We ran DFT-PBEsol on LuCd3 in Cmcm (r2SCAN structure, axes c < a < b) and found that its Fermi velocity averaged over the Fermi surface is 7.63 ×10⁵ m/s.